{"compound": "gas-phase dissociative electron attachment e⁻ + MoEtCl → MoEt⁻ + Cl", "method": "r2SCAN-D4//ωB97X-D3(BJ)", "remark": "not checked against measurements", "thermochemical threshold Eth(0 K) [eV]": 4.07}
{"compound": "clean ruthenium (0001) surface", "system": "H2O adsorbed on a full inhibitor layer of trimethoxy(propyl)silane (bound by Si(nPr)(OMe)3 → SiC6H15O3* + ½ H2; 1.9 per nm²), surface cell area 1.57 nm²", "method": "rev-vdW-DF2//r2SCAN+rVV10", "remark": "r2SCAN+rVV10 missed its lab check on layers' densities and losses", "E_ads of the molecule (negative = bound) [eV]": -0.27}
{"compound": "WOI₂ on the (110) surface of tungsten", "method": "r2SCAN+rVV10//rev-vdW-DF2", "remark": "the same calculation in rev-vdW-DF2 missed its lab check on binding energies; some starts fell apart, so it may be short-lived", "harmonic Gibbs free energy of adsorption at 10 Pa and 200 °C [eV]": -4.93, "harmonic Gibbs free energy of adsorption at 10 Pa and 300 °C [eV]": -4.62, "harmonic Gibbs free energy of adsorption at 10 Pa and 400 °C [eV]": -4.32}
{"compound": "gamma-TiAl", "space_group": "P4/mmm", "method": "PBEsol", "length of lattice vector a [Å]": 2.795, "lattice constant c [Å]": 4.038, "lab value": "TiAl (tetragonal P4/mmm): a = 2.831, c = 4.067 Å (phase in multiphase Ta-doped Ti-Al alloy, XRD Rietveld refinement)"}
{"compound": "N on O's site in amorphous In-Ga-Zn oxide (In:Ga:Zn = 1:1:4)", "system": "at an O site originally bonded to Ga at 1.84 Å, Zn at 1.99 Å, In at 2.18 Å, Zn at 2.25 Å", "method": "HSE06 (relaxed in HSE06)", "remark": "a learned potential made the glass; not checked against measurements, and a related check on crystals missed; one site in one model", "correlation energy U including structural relaxation [eV]": 0.26}
{"compound": "gas-phase ion-pair formation e⁻ + Ga(MeCp)Me → GaMe⁺ + MeCp⁻ + e⁻", "method": "PBE0-D3(BJ)//ωB97X-D3(BJ)", "remark": "not checked against measurements", "thermochemical threshold Eth(0 K) [eV]": 7.40}
{"compound": "anatase TiO2 with 2 Al for Ti and 2 Sb for Ti in 8 formula units", "system": "lowest arrangement found, stress-free, space group C2/m", "method": "r2SCAN+rVV10", "remark": "not checked against measurements", "maximum oxygen offset with respect to its site in the ideal structure [Å]": 0.07}
{"compound": "WF6 adsorbed on Ge(100)-(2×1), with one OH and one H on each dimer, and every OH on the same side of the row", "system": "coverage 0.78 per nm², intact", "method": "r2SCAN+rVV10", "remark": "not checked against measurements", "binding energy to the surface (negative if bound) [eV]": -0.92}
{"compound": "amorphous MoO₃ with 4.1 OH/nm² (model of the native oxide on Mo)", "system": "tetrakis(dimethylamido)hafnium adsorbed on a full inhibitor layer of (dimethylamino)trimethylsilane (bound by SiMe3(NMe2) + H* → SiC3H9* + C2H7N; 2.7 per nm²), less one molecule per cell,, surface cell area 1.46 nm²", "method": "rev-vdW-DF2//r2SCAN+rVV10", "remark": "not checked against measurements; one patch of a glass that a learned potential made", "E_ads of the molecule (negative = bound) [eV]": -1.16}
{"compound": "one Mo atom filling a monovacancy 1.2 Å beneath the Rh(110) surface", "method": "rev-vdW-DF2", "remark": "this method missed its lab check on pure metals", "substitution energy of Mo for Rh relative to bulk Mo and bulk Rh [eV]": -1.17, "energy change on moving the impurity to this site from an equivalent site 5.2 Å below the surface [eV]": -0.15}
{"compound": "3C-SiC", "space_group": "F-43m", "system": "Nb on Si's site, in its lowest form at each charge", "method": "DD-r2SCAN", "remark": "not checked against measurements", "defect relaxation volume in charge state +1 at EF = E_VBM [Å^3]": 7.3, "trace of the relaxation volume tensor for q = +1, EF at the CBM [Å^3]": 7.0, "dΔE_f/dε for (001) in-plane biaxial strain (positive in tension), q = +1, εF = 0 at the VBM [meV/%]": -143, "rate of change of formation energy with axial tensile strain, stress applied along [110] only, charge +1, electron chemical potential at the valence band maximum [meV/%]": -76}
{"compound": "gas-phase fragmentation of the SnBrI₂⁻ anion to I⁻ and neutral SnBrI", "method": "ωB97M-V//ωB97X-D3(BJ)", "remark": "not checked against measurements", "energy of dissociation at 0 K [eV]": 1.90}
{"compound": "step Si₂H₆* + I* → SiH₃SiH₂* + HI* on Mo₃Si(110) with Si termination", "method": "optB88-vdW//rev-vdW-DF2", "remark": "the same calculation in rev-vdW-DF2 missed its lab check; an adsorbate has partly split", "barrier height from the separately adsorbed reactants [eV]": 1.45}
{"compound": "one Ir atom on suspended single-layer 1T-SnS₂ with a closest-spaced pair of V_S, one per face", "method": "r2SCAN+rVV10", "remark": "not checked against measurements", "barrier to cross the sheet from its landing position [eV]": 2.30}
{"compound": "amorphous In-Ga-Zn oxide (In:Ga:Zn = 1:3:6)", "system": "Zn atom (bonded to 3 O; to 4 O without the defect; 2.34 Å from the defect) at an O vacancy (charge 0; the missing O was bonded to 1 Ga and 3 Zn; nearest metals Zn at 1.5 Å, Ga at 1.5 Å, Zn at 2.0 Å, Zn at 2.3 Å and Zn at 3.4 Å)", "method": "r2SCAN", "remark": "not checked against measurements; a learned potential made the glass; with the core hole its sign may differ", "ΔEB(Zn 1s, initial state) with respect to the pristine-film Zn average [eV]": 0.66, "initial-state Zn 1s core-level binding energy shift relative to the same atom in the defect-free structure [eV]": 0.88}
{"compound": "tetragonal (P4mm) KNbO₃(001) sandwiched between NbO₂-terminated SrNbO₃(001) electrodes under short-circuit conditions", "system": "17 cation planes thick, ending in KO, cubic perovskite SrNbO3 strained to fit the film, abrupt single-domain model, polarity named as it started, planes counted from the interface that the polarization points away from", "method": "r2SCAN+rVV10", "remark": "not checked against measurements; the film lost most of its polarization as it relaxed", "layer-projected DOS at the Fermi energy, cation layer 13 [per eV per cation]": 0.0087, "layer-projected DOS at the Fermi energy, cation layer 14 [per eV per cation]": 0.54, "layer-projected DOS at the Fermi energy, cation layer 15 [per eV per cation]": 0.0066, "layer-projected DOS at the Fermi energy, cation layer 16 [per eV per cation]": 0.51, "layer-projected DOS at the Fermi energy, cation layer 17 [per eV per cation]": 0.0037}